{"compound": "Mg2PdSn2", "space_group": "I41/amd", "method": "r2SCAN", "average Mg Bader charge [e]": 1.57, "average Pd Bader charge [e]": -1.69, "average Sn Bader charge [e]": -0.73}
{"compound": "ThIr3B2", "space_group": "P6/mmm", "method": "r2SCAN", "average Th Bader charge [e]": 1.87, "average Ir Bader charge [e]": -0.62, "average B Bader charge [e]": -0.01}
{"compound": "Hg₂NiTeO₆", "space_group": "R3̄", "method": "r2SCAN+U", "magnitude of the spin contribution to the nickel magnetic moment in the presence of SOC [μ_B]": 1.73}
{"compound": "Y₂Ni₄Ga₃Ge", "space_group": "P4̄m2", "method": "r2SCAN", "formation energy from the elements [eV/atom]": -0.6}
{"compound": "CdBeTe2", "space_group": "Pna21", "method": "r2SCAN+rVV10", "VB1–VB2 splitting [eV]": 0.00}
{"compound": "Pd2SnSe3", "space_group": "P-3m1", "method": "r2SCAN", "mean energy of the filled selenium 4p states measured from the Fermi level [eV]": -3.68}
{"compound": "TaNb₄V", "space_group": "P4/mmm", "method": "r2SCAN", "nearest-neighbour bond length d(Nb–V) [Å]": 2.80, "distance between nearest niobium atoms [Å]": 2.84, "nearest-neighbour bond length d(Ta–Nb) [Å]": 2.86}
{"compound": "WPd₇", "space_group": "I4/mmm", "method": "r2SCAN", "bare Drude plasma energy [eV]": 3.89, "smallest principal Drude plasma energy ħω_p [eV]": 3.83, "lowest plasmon energy [eV]": 8.48, "localized surface plasmon resonance quality factor −ε_1/ε_2 at 633 nm": 0.42, "total solar absorptance of an opaque surface [%]": 31, "light transmittance τ_v of a 10 nm layer [%]": 15}